First-principles data

Compound	Space group	System	Theory	Remark	Bulk modulus B0 [GPa]
Zr4PtIn3	P4/mmm	-	HSE	-	112
radium oxide	Fm-3m, cubic	-	HSEsol	-	75
MnFe3B4	Pmm2	-	DFT-LDA	-	322
Ir3GaGe2	P6/mmm, hexagonal	-	GGA-PBEsol	-	200
Hf2ZrGe2	P4/mbm, tetragonal	on the lattice of Hf2VGe2	GGA-PBEsol	-	206
TaNbNi	P4/nmm, tetragonal	-	SevenNet-l3i5 (machine-learned potential)	-	223
Mg4ZnSeTe4	I-4m2	on the lattice of Cd4ZnSeTe4	GGA-PBEsol	-	36
Hf2Zr4RuSn2	Amm2, orthorhombic	-	MACE-MPA-0 (machine-learned potential)	doubtful: it relaxed to a cell whose proportions differ from the given one's by over 8%	110